Simulation summary

HgCd2ZnMg2Te6 (space group #8) by Hartree-Fock (remark: doubtful: it includes the strain energy of another functional's geometry) -> energy of mixing from Mg3Cd2HgTe6 and Zn3Cd2HgTe6 in the Cm structure 1.569 meV/atom